With DFT-r2SCAN, we obtain for a (112̄0)-oriented film of InAl₂N₃ (thickness ≈ 10 Å, indices referred to the ordered cell, Y substituted for the outermost In) a calculated bandgap of 1.87 eV.
Calculations on the (110) facet of tetragonal VTaC₂ (P4/mmm, No. 123) (8.7-Å-thick slab) with DFT-PBE yield a mean nearest-neighbor separation of 2.080 Å, a geometric slab thickness excluding atomic radii of 6.637 Å and a minimum nearest-neighbour distance of 1.949 Å.
Experiment gives Mg2SiO4 (Fd-3m) a bulk modulus of 184 GPa (γ (γ-spinel), adiabatic). With DFT-r2SCAN, we obtain for Mg2SiO4 (Fd-3m) a bulk modulus B of 196 GPa.
Calculations on the (001) facet of monoclinic In₂O₃ (diindium trioxide) (C2/c, No. 15) (7.9-Å-thick slab) with DFT-PBEsol yield a mean nearest-neighbor separation of 2.032 Å, a geometric slab thickness excluding atomic radii of 6.928 Å and a minimum nearest-neighbour distance of 1.937 Å.
With revPBE, we obtain for Ni2GeSi (P21) a density of states within about 0.2 eV of the Fermi energy of 0.391 states/eV per atom.
With DFT-PBEsol, we obtain for the (010) surface of HfSnO4 (P21/c) (7.2 Å film) a surface energy γ of 1.38 J/m².
Calculations on a neutral Ga vacancy in GaAlNP (P3m1) (36-atom cell) with DFT-PBEsol yield a maximum host-atom displacement Δr_max of 0.502 Å.
With DFT-r2SCAN, we obtain for a neutral titanium vacancy (VTi) in rhombohedral TiNbH₄ (R3̄m, No. 166) (24-atom cell, chemical potentials of the pure elements) (remark: doubtful: it includes the strain energy of another functional's geometry) a defect formation energy of 2.07 eV.